Simulation summary

Within r2SCAN+rVV10, MoO2Cl2 adsorbed on a full inhibitor layer of pyridine (bound by pyridine → C5H4N* + ½ H2; 5.2 per nm²), less one molecule per cell, on bare TaN(100) (cubic, distorted) (1.54 nm² cell) (remark: the ideal slab's distortion is peculiar to this cell) is found to have a shortest distance from the molecule's Cl to the surface's Ta of 2.50 Å, a shortest distance from the molecule's Mo to an inhibitor's C of 2.17 Å, a shortest distance from the molecule's O to the surface's Ta of 1.83 Å, a height of the precursor's Mo above the undisturbed layer's top heavy atom of -0.7 Å and a net Bader charge of the adsorbed molecule of -1.07 e.